Simulation summary

Task: estimate the r2SCAN+rVV10 result for Sn(100) on B-ended NbB2(0001) (aluminium diboride structure).
Answer: interfacial cleavage energy 1.68 J/m2, angle of contact 0 ° and separation between the metal and substrate slabs 2.38 angstrom

Q: What does r2SCAN+rVV10 give for a PrH2(110)/PbO(100) stack (remark: this method failed a lab check: work of separation)?
A: The work of separation (WoS) is 0.55 J/m2.

Q: What does r2SCAN+rVV10 give for a Sr3SiO(010)/MgSiN2(010) stack?
A: The work of separation (WoS) is 1.60 J/m2, the shortest interatomic distance across the interface is 1.67 angstrom and the interface dipole (ID) is -0.99 eV.

Q: What does r2SCAN+rVV10 give for an AlSb(110)/SrCuAs(10-10) stack?
A: The work of separation (WoS) is 0.70 J/m2, the shortest interatomic distance across the interface is 2.29 angstrom and the interface dipole (ID) is 0.49 eV.

Task: estimate the r2SCAN+rVV10 result for a NiAs(10-10)/t-ZrO2(100) stack (remark: this method failed a lab check: work of separation).
Answer: work of separation (WoS) 0.72 J/m2

Task: estimate the r2SCAN+rVV10 result for a LuIr2(111)/GeSe(100) stack (remark: this method failed a lab check: work of separation).
Answer: work of separation (WoS) 2.21 J/m2

Task: estimate the r2SCAN+rVV10 result for an YCuS2(100)/HgCdTe2(001) [zincblende (100)] stack.
Answer: work of separation (WoS) 0.27 J/m2, shortest interatomic distance across the interface 2.85 angstrom and interface dipole (ID) -0.06 eV

Q: What does r2SCAN+rVV10 give for Cm InGa3N4(010) [wurtzite (11-20)] on I-42d ZnGeP2(100)?
A: The work of separation (WoS) is 1.64 J/m2, the shortest interatomic distance across the interface is 1.91 angstrom and the interface dipole (ID) is 0.21 eV.

Q: What does r2SCAN+rVV10 give for P42/mnm RuO2(100) on Pnnm InS(100) (remark: this method failed a lab check: work of separation)?
A: The work of separation (WoS) is 0.89 J/m2.

Q: What does r2SCAN+rVV10 give for a TiP2S6(100)/Cs2HgO2(110) stack?
A: The work of separation (WoS) is 0.20 J/m2, the shortest interatomic distance across the interface is 1.73 angstrom and the interface dipole (ID) is 1.48 eV.

Q: What does r2SCAN+rVV10 give for a PrHg(111)/TaIr3(111) stack?
A: The work of separation (WoS) is 3.22 J/m2, the shortest interatomic distance across the interface is 2.81 angstrom and the contact potential V_c is -1.85 eV.

Task: estimate the r2SCAN+rVV10 result for a Zr2Ni(110)/NbBO4(110) stack (remark: this method failed a lab check: work of separation).
Answer: work of separation (WoS) 3.44 J/m2

Q: What does r2SCAN+rVV10 give for a Sc5Si3(10-10)/NdSF(001) stack (remark: this method failed a lab check: work of separation)?
A: The work of separation (WoS) is 1.58 J/m2.

Task: estimate the r2SCAN+rVV10 result for a CuAlS2(110)/InAs(110) stack.
Answer: work of separation (WoS) 0.55 J/m2, shortest interatomic distance across the interface 2.53 angstrom and interface dipole (ID) 0.70 eV

Q: What does r2SCAN+rVV10 give for a Ta2Te3(20-1)/YMg(100) stack?
A: The work of separation (WoS) is 1.60 J/m2, the shortest interatomic distance across the interface is 2.85 angstrom and the contact potential V_c is 1.84 eV.

Task: estimate the r2SCAN+rVV10 result for fluorite-structured BaF2(110) with an Ir(111) overlayer (remark: this method failed a lab check: a work of adhesion's change between two substrates).
Answer: interfacial cleavage energy 0.52 J/m2, W_ad (capped at 2γ_metal) 0.52 J/m2 and angle of contact 145 °